1. Sn(NMe2)4 adsorbed on Si(100)-(2×1), with one F on each dimer atom, non-dissociative adsorption, θ = 0.85 nm⁻²: r2SCAN+rVV10 (remark: not checked against measurements; at best metastable, as a reacted form is lower in r2SCAN+rVV10) binding energy to the surface (negative if bound) -1.14 eV
2. interstitial H near the Al₂O₃/Al₀.₂₅Ga₀.₇₅N(0001) interface, amorphous Al₂O₃ side of interface 2, 4.6 Å in, Al₀.₂₅Ga₀.₇₅N N face (0001̄), bonds to 1 O when q = +1, to 1 Al when q = -1: TASK (remark: one site in one model; shallow levels aren't counted; its depth differs with its charge) equilibrium charge state with EF = E_VBM of Al₀.₂₅Ga₀.₇₅N 1 e, stable defect charge state at EF = EC of Al₀.₂₅Ga₀.₇₅N -1 e
3. substitutional carbon (C_O) with additional hydrogen near the a-HfO₂/a-InGaZn₄O₇ heterointerface, 3.7 Å from interface 1 on the amorphous InGaZn₄O₇ side: hybrid DFT (HSE06) (remark: one site in one model; a nearby site is lower; a lower state of another sort isn't counted; includes a wider rearrangement of the stack; the passivant doesn't stay bonded at the defect; an unsure charge correction; not checked against measurements) binding energy of H relative to a free H atom (positive if bound), Fermi level at the VBM of amorphous InGaZn₄O₇ 5.53 eV
4. CH3 adsorbed on Si-terminated C54-TiSi2(111) precovered with 1.7 C6H6 per nm², 1.82 nm² cell: r2SCAN+rVV10//rev-vdW-DF2 (remark: the same calculation in rev-vdW-DF2 missed its lab check on clean surfaces) ΔE_ads (negative for stable adsorption) -2.05 eV
5. acetylacetonate (acac) adlayer on Ir(100), 1.86 nm² cell, acac: acetylacetonate: rev-vdW-DF2 (remark: not checked against measurements; at best metastable in rev-vdW-DF2; lies above a mixture of thinner and denser layers in rev-vdW-DF2) average formation energy per adsorbate at a coverage of 3.8 nm⁻², relative to gas-phase CH₄, H₂O and H₂ 4.55 eV
6. non-crystalline In–Ga–Zn oxide with [In]:[Ga]:[Zn] = 2:3:1, O atom (bonded to 2 In and 1 Ga at 1.84 to 2.10 Å), melt-quench model no. 6, without defects: DFT (r2SCAN) (remark: such values missed their lab check; a learned potential made the glass) ¹⁷O C_Q 5.20 MHz, quadrupole asymmetry parameter η 0.26
7. a-InGaZnO₄ with OH coverage of 6.9 nm⁻², Ta atom (in C12H29N3Ta; bonded to 3 N, and to 2 O of the surface) of the adsorbed product of the step O-H* + Ta(NtBu)(NEt2)3 → O-Ta(NtBu)(NEt2)2* + HNEt2, θ = 0.86 nm⁻²: PBEsol ΔSCF on r2SCAN+rVV10 geometries (remark: its lab check passed, but had no case like this; one small patch, and a learned potential made the glass; the surface is metastable, as it has a lower form; its calibration, in a metal, may not carry over; the product may have lower forms; less sure for a transition metal in a compound) BE(Ta 4f7/2) relative to E_vac of the surface prior to adsorption (single-line experimental calibration) 28.50 eV
8. gaseous LaCl2I, name: dichloroiodolanthanum: G0W0@ωB97X-D3(BJ)//ωB97X-D3(BJ) (remark: not checked against measurements) binding energy of occupied level 1 counted down from the HOMO, degenerate levels counted once 10.0 eV, binding energy of occupied level 2 counted down from the HOMO, degenerate levels counted once 10.4 eV, binding energy of occupied level 3 counted down from the HOMO, degenerate levels counted once 11.6 eV, binding energy of occupied level 4 counted down from the HOMO, degenerate levels counted once 11.8 eV, binding energy of occupied level 5 counted down from the HOMO, degenerate levels counted once 12.1 eV, binding energy of occupied level 6 counted down from the HOMO, degenerate levels counted once 12.4 eV
9. MgZnSe₂ (P4̄m2, no. 115), Re-on-Zn substitution, chemically ordered alloy, μ − μ_element = 0 eV for Re and 0 eV for Zn: r2SCAN+rVV10 with HSE06 band edges (remark: the defect may not keep this charge in a larger cell; an unsure finite-size correction; not checked against measurements) formation energy at the VBM for charge state +4 3.07 eV
10. zircon (ZrSiO₄), La-on-Zr substitution, charge +1, spin 1, about C1 symmetry, nucleus: O with 1 Si at 1.68 Å, 1 Zr at 2.23 Å and 1 La at 2.60 Å, 5.15 Å from the atom with the most spin: r2SCAN on HSE06 geometries (remark: the defect's images may have set the spin's place; in a test radical the isotropic part was over 25% off the all-electron value) ¹⁷O isotropic hyperfine coupling constant -33.0 MHz, anisotropic part b of the ¹⁷O hyperfine interaction (A∥ = a_iso + 2b) -32.4 MHz
11. W (Im3̄m, no. 229), ordered alloy with tellurium at a site fraction x = 1/16 on the tungsten sublattice, W₁₅Te (Pm-3m), neutral cell, [100] uniaxial tension with lateral and shear stresses relaxed: DFT (r2SCAN) bond length d of the most stretched W–W pair at a tensile strain of 0% 3.222 angstrom, bond length d of the most stretched W–W pair at a tensile strain of 1% 3.258 angstrom, bond length d of the most stretched W–W pair at a tensile strain of 2.5% 3.311 angstrom, bond length d of the most stretched W–W pair at a tensile strain of 5% 3.401 angstrom, bond length d of the most stretched W–W pair at a tensile strain of 7.5% 3.492 angstrom, bond length d of the most stretched W–W pair at a tensile strain of 10% 3.587 angstrom
12. monoclinic ZrO₂, complex of an Y-on-Zr substitution and an O monovacancy, charge 0, spin 1/2, on the O site with 3 Zr at a mean 2.09 Å, about C1 symmetry, nucleus: O with 4 Zr at 2.09 to 2.27 Å, 4.99 Å from the atom with the most spin: r2SCAN on HSE06 geometries ¹⁷O CQ -0.72 MHz, integrated spin magnetization in the atom's Voronoi volume 0.010 electrons
13. Ga₂O₃ (amorphous), one N2 molecule, at one cell's bottleneck, in a ring of 6 Ga and 6 O atoms, centred 1.16 Å from the nearest atom of the undisturbed glass, closest contact N to O 2.31 Å: r2SCAN on r2SCAN+rVV10 geometries (remark: not checked against measurements; a learned potential made the glass; bonds of the glass change; for the intact gas, which may also react with the glass; a lower path may be missing) permeation barrier (highest point on the lowest-barrier path through the glass, relative to the free gas) 5.21 eV, overall diffusion barrier along the optimal minimum-energy path (MEP) through the glass, referenced to the lowest-energy site 3.88 eV
14. aqueous scission of the tin–oxygen bond in Sn(OH)F₂-OSn(OH)₃ (a molecular model for SnO₂) by HF in the presence of H₃O⁺, 3 additional explicit water molecules, 1 M preassociated etchant, incoming ligand binds to the metal first: ωB97M-V/SMD//B3LYP-D4 (remark: this method missed its lab check; the metal has fewer neighbors than in many solids, so may react far more easily than its film; the metal may hold too few waters; ωB97M-V's barriers on metals are below measured ones; forms with a further bridge, which can be much lower, were left out) gas-phase electronic contribution to the activation free energy at 25 °C -5.8 kJ/mol, continuum solvation contribution to the Gibbs energy of activation at 25 °C 67.2 kJ/mol, vibrational zero-point term in the activation Gibbs energy at T = 25 °C 2.9 kJ/mol, thermal enthalpy contribution to ΔG‡ at 25 °C -1.2 kJ/mol, entropic contribution (−TΔS‡) to the Gibbs free energy of activation at 25 °C 3.5 kJ/mol
15. SiC (F-43m), Ti on Si's site at the C core of the 90° Shockley partial, Burgers vector 1/6⟨112⟩, line along ⟨110⟩, glide plane (111), core structure: glide set, with the double-period reconstruction, one defect per 12.3 Å of line: DFT (r2SCAN) (remark: this method missed its lab check in Si) dislocation binding energy for a Fermi level 0.52 eV above the valence band maximum, positive if attractive 0.83 eV, dislocation binding energy for a Fermi level 1.72 eV above the valence band maximum, positive if attractive 0.84 eV
16. hydroxylated α-Al₂O₃(0001) (15.3 bridging OH/nm²), band of the antisymmetric C-H stretch of CH3 bonded to C (mixed with the antisymmetric C-H stretch of CH2 bonded to C and Zn; 2 modes per cell) at the reacting site after the step O-SiMe3* + ZnEt2 → O-ZnEt* + SiMe3Et (earlier: SiMe3(NMe2) binds at O-H and loses NMe2 as HNMe2), computational cell 1.4 nm² in area: DFT (PBEsol) (remark: another conformer than in r2SCAN+rVV10; the product may have lower forms) average length of the stretching bonds 1.106 angstrom